Computed values

Calculations on a Fe(Pt) center in PtNiAl₃ in P3m1, trigonal (1 in every 6 substituted) with r2SCAN yield a substitution energy of 2.79 eV.
With HSE06, we obtain for S substituting for P (site 2 of 2) in Ta5As2P3 in P-6m2 (1 in 9) (remark: doubtful: it includes the strain energy of another functional's geometry) a substitution energy of 0.08 eV.